compound & symmetry & theory & result \\
\hline
triclinic C14H12CuN2O8S2 & P-1 & r²SCAN+rVV10 shifted to the HSE06 gap & 589 nm refractive index along an indicatrix axis inclined at 49° to a 1.56; 589 nm refractive index along an indicatrix axis inclined at 47° to a 1.90; real part of the refractive index at 589 nm with the electric field 32° off the b axis 1.91 \\
monoclinic La6Ir3Se & P21/m & r²SCAN & mean net atomic charge of La from Bader analysis 1.30 e; mean net atomic charge of Ir from Bader analysis -2.12 e; mean net atomic charge of Se from Bader analysis -1.43 e \\
trigonal Ba3PuRe2N8 & P-3m1 & r²SCAN & E_f -1.02 eV atom⁻¹ \\
monoclinic Ba5As2 & C2/c & r²SCAN+rVV10 & crystallographic density D_x 4.73 g/cm^3 \\
TiWP2 & P-3m1 & r²SCAN & worst-axis resistivity scaling figure of merit ρ_0 × λ 22.6 ×10⁻¹⁶ Ω m² \\
Nb5MoMn4 & P4/mmm & r²SCAN & DOS at the Fermi level 0.45 per eV per atom \\
rhombohedral BaZnO2 & R-3m & r²SCAN & magnitude of e²qQ/h at the Zn site 63.1 MHz; highest pure quadrupole resonance frequency of zinc 18.9 MHz; V_zz at the O nucleus 7.56 ×10²¹ V/m²; O quadrupolar asymmetry parameter η_Q 0.00; magnitude of e²qQ/h at the O site 4.68 MHz; highest pure quadrupole resonance frequency of oxygen 1.40 MHz \\
monoclinic NiPu2O8 & C2/m & r²SCAN & electron effective mass along [010] 1.6 mₑ; electron effective mass m_e* at 8° to [101] 1.8 mₑ; electron effective mass m_e* at 25° to [10−1] 3.3 mₑ \\
monoclinic C9H13NOS2 & P21/m & r²SCAN+rVV10 & linear pressure coefficient of E_g -41.2 meV/GPa; calculated derivative of the band gap with respect to ln V 0.47 eV; calculated logarithmic volume derivative of the minimum direct bandgap -0.26 eV; B 11.5 GPa \\
Ca3CdON2 & P4/mmm & r²SCAN & E_f -1.40 eV atom⁻¹ \\
tetragonal SrAl2Ge2 & I4/mmm & r²SCAN & volume-normalised absorption cross-section of a small spherical particle in water over 400–700 nm 5.3 μm²/μm³; volume-normalised absorption cross-section of a small spherical particle in water over 700–1350 nm 2.2 μm²/μm³ \\
tetragonal Zr2WIn & P4/mmm & r²SCAN & E_f -0.18 eV atom⁻¹ \\
monoclinic C4H18CaCl2O8 & C2/c & HSE06 & calculated energy gap 6.92 eV \\
monoclinic Sc3NiRh & P21/m & r²SCAN & color coordinate L* 77; a* value -1; yellowness (b*) 6; chroma C* 6 \\
orthorhombic Cr2S2ICl & Pmm2 & r²SCAN+rVV10 & absolute value of the spin moment μ_S at the Cr site (SOC included) 2.79 μ_B; total spin moment M_spin with spin–orbit coupling (SOC) 6.00 μB per formula unit \\
orthorhombic Fr2CdS2 & Ibam & r²SCAN+rVV10 & energy above the convex hull 0.0 meV per atom; crystallographic density D_x 5.79 g/cm^3; formation enthalpy with spin-orbit coupling -1.168 eV atom⁻¹ \\